DFT results

Compound, Theory, Remark, Result
surface reaction Ru(C₂H₅)* + H* = Ru* + C₂H₆* on the (0001) facet of Ru, harmonic transition-state theory on rev-vdW-DF2, "this method missed its lab check on barriers; only an estimate, as no saddle converged", "log10 of the forward rate coefficient in s⁻¹ per surface site at 200 °C, for unit coverages of the reactants 4.6; log10 of the forward rate coefficient in s⁻¹ per surface site at 300 °C, for unit coverages of the reactants 6.2; log10 of the forward rate coefficient in s⁻¹ per surface site at 400 °C, for unit coverages of the reactants 7.4; 300 °C reverse rate constant per site at unit coverages, log10(k/s⁻¹) 9.6"
bond scission of adsorbed SiI₃ that gives SiI₂* and I* on molybdenum (321), harmonic transition-state theory on r2SCAN+rVV10//rev-vdW-DF2, the same calculation in rev-vdW-DF2 missed its lab check on barriers; a reactant or product has no intact minimum; further bonds break past the saddle, "log10(k1/s⁻¹), forward step, T = 200 °C 12.1; log10(k1/s⁻¹), forward step, T = 300 °C 12.1; log10(k1/s⁻¹), forward step, T = 400 °C 12.1"